We ran DFT (r2SCAN) on YPt2Ga (P63/mmc) and found that its mean Bader charge on yttrium atoms is 1.83 e, its mean Bader charge on platinum atoms is -1.20 e and its mean Bader charge on gallium atoms is 0.57 e.
When Ca2Pt4Al3Sn (P-4m2) is calculated with DFT (r2SCAN), the mean Bader charge on calcium atoms is 1.47 e, the mean Bader charge on platinum atoms is -2.25 e, the mean Bader charge on aluminum atoms is 1.87 e and the mean Bader charge on tin atoms is 0.47 e.
We ran DFT (r2SCAN) on ZnLa8 (#139) and found that its mean Bader charge on lanthanum atoms is 0.15 e and its mean Bader charge on zinc atoms is -1.23 e.
When MgRbAsCl6 (#149) is calculated with r²SCAN+rVV10, the mean Bader charge on rubidium atoms is 0.89 e, the mean Bader charge on magnesium atoms is 1.74 e, the mean Bader charge on arsenic atoms is 1.38 e and the mean Bader charge on chlorine atoms is -0.67 e.
When Zn7Au2Pd (#156) is calculated with DFT (r2SCAN), the mean Bader charge on palladium atoms is -0.72 e, the mean Bader charge on gold atoms is -0.86 e and the mean Bader charge on zinc atoms is 0.35 e.
We ran DFT (r2SCAN) on Zn4Pd5Ca2 (#69) and found that its mean Bader charge on calcium atoms is 1.46 e, its mean Bader charge on palladium atoms is -0.72 e and its mean Bader charge on zinc atoms is 0.17 e.
We ran r²SCAN+rVV10 on Ba3Sr2CaTe6 (C2/m) and found that its mean Bader charge on barium atoms is 1.40 e, its mean Bader charge on strontium atoms is 1.49 e, its mean Bader charge on calcium atoms is 1.51 e and its mean Bader charge on tellurium atoms is -1.45 e.
We ran DFT (r2SCAN) on Al2Pd8Mn (#12) and found that its mean Bader charge on manganese atoms is 0.95 e, its mean Bader charge on palladium atoms is -0.60 e and its mean Bader charge on aluminum atoms is 1.94 e.
When Sr3Ir4Si4 (I-43m) is calculated with DFT (r2SCAN), the mean Bader charge on strontium atoms is 1.37 e, the mean Bader charge on iridium atoms is -1.68 e and the mean Bader charge on silicon atoms is 0.65 e.
When InPd3Sb8 (#148) is calculated with r²SCAN+rVV10, the mean Bader charge on palladium atoms is -0.53 e, the mean Bader charge on indium atoms is 0.37 e and the mean Bader charge on antimony atoms is 0.15 e.
When GaGeI3 (#63) is calculated with r²SCAN+rVV10, the mean Bader charge on gallium atoms is 0.59 e, the mean Bader charge on germanium atoms is 0.75 e and the mean Bader charge on iodine atoms is -0.45 e.
We ran DFT (r2SCAN) on PtCaGe2 (#63) and found that its mean Bader charge on calcium atoms is 1.44 e, its mean Bader charge on platinum atoms is -1.30 e and its mean Bader charge on germanium atoms is -0.07 e.